Computed values

AgScV2O7 [C2]
functional: r2SCAN meta-GGA
rms displacement of V along the a axis at 298 K: 0.078 Å
u_rms(V) along b at 298 K: 0.089 Å
rms thermal displacement of V atoms parallel to c at 298 K: 0.078 Å
rms displacement of O along the a axis at 298 K: 0.119 Å
u_rms(O) along b at 298 K: 0.116 Å
rms thermal displacement of O atoms parallel to c at 298 K: 0.116 Å